Calculated properties

DFT (PBEsol) predicts that Ru3Ni2Al5 (P4/mmm, tetragonal) has a volume of 12.7 Å³ per atom.